DFT results

With HSE06, we obtain for a Ge vacancy near the interface of GeO2 on Ge(001) (7.9 Å into the Ge from interface 1, at a site bonded to 4 Ge) (remark: one site in one model; one charge is only metastable; not converged with the cell's size; this method missed its lab check) a vertical trap level E$_{T}$ − E$_{V}$(Ge) for charge -2 → -3 of 0.80 eV, a structural relaxation energy after vertical charging, q = -2 to q = -3 of 0.12 eV, a vertical trap level E$_{T}$ − E$_{V}$(Ge) for charge -3 → -2 of 0.61 eV, a structural relaxation energy after vertical charging, q = -3 to q = -2 of 0.07 eV and a configuration coordinate displacement ΔQ for the -2/-3 transition of 2.6 amu^½ Å.